Computed values

* BeZn3Se4 in P-43m, S substituting for Se, 1 in 16: r²SCAN energy of substitution -0.31 eV
* Ni5GaSe8 in I-4m2, N substituting for Se (next to 1 Ga and 3 Ni), 1 in 16: PET-OMAD-S (machine-learned potential) energy of substitution 1.85 eV
* MgAg2Zn in Fm-3m, No. 225, Pb substituting for Mg (PbMg), 1-in-8 replacement: r²SCAN+rVV10+SOC energy of substitution 1.43 eV
* Ag5Cu in Amm2, No. 38, Pt substituting for Cu (PtCu), 1-in-6 replacement: MACE-MPA-0 (machine-learned potential) energy of substitution -0.43 eV
* Hf4Co7Ge6 in Im-3m, No. 229, Zr substituting for Hf (ZrHf), 1-in-8 replacement: vdW-DF-cx (remark: doubtful: it includes the strain energy of another functional's geometry) energy of substitution -0.11 eV
* ZrTiAu6 in C2/m, No. 12, Nb substituting for Zr (NbZr), 1-in-4 replacement: r²SCAN energy of substitution 1.76 eV
* YAgAl4Ge2 in R-3m, No. 166, Cu substituting for Ag (CuAg), 1-in-4 replacement: PET-OMat-S (machine-learned potential) energy of substitution -0.69 eV
* Sc8Bi3AsTe4 in R-3m, Cl substituting for Te (site 1 of 2), 1 in 8: PET-MAD-S 1.6 (machine-learned potential) energy of substitution -0.26 eV
* V3Mo5N8 in P-3m1, No. 164, O substituting for N (O(N)) (next to 3 Mo and 3 V), 1-in-16 replacement: HSE energy of substitution -1.80 eV
* VPt3 in Pm-3m, No. 221, Ir substituting for Pt (Ir(Pt)), 1-in-24 replacement: r²SCAN+D3(BJ)-ATM (remark: doubtful: it includes the strain energy of another functional's geometry) energy of substitution 0.21 eV
* LaAg8Te6 in R-3, No. 148, Sb substituting for Ag (SbAg) (7-fold site), 1-in-16 replacement: r²SCAN+rVV10 energy of substitution 0.42 eV
* W3S4Te2 in Cm, No. 8, Bi substituting for Te (BiTe) (site 1 of 2), 1-in-6 replacement: r²SCAN+D3(BJ) energy of substitution 1.52 eV